Computed values

| Formula | Space group | Functional | Result |
|---|---|---|---|
| Ti4HfSiN2 | P-6m2 | PBEsol+DMFT | largest paramagnetic-state d-shell local moment at long times 0.129 Bohr magnetons; max. instantaneous d moment 1.562 Bohr magnetons; quasiparticle mass enhancement 1.137 |
| Fe2Pd3Pt2Ni | Amm2 | PBEsol+DMFT | largest paramagnetic-state d-shell local moment at long times 2.734 Bohr magnetons; max. instantaneous d moment 2.905 Bohr magnetons |
| Mn4FePtCo4 | P4mm | PBEsol+DMFT | largest paramagnetic-state d-shell local moment at long times 3.354 Bohr magnetons; max. instantaneous d moment 3.560 Bohr magnetons |
| PdNi4 | C2/m | PBEsol+DMFT | largest paramagnetic-state d-shell local moment at long times 0.432 Bohr magnetons; max. instantaneous d moment 1.046 Bohr magnetons; quasiparticle mass enhancement 2.594 |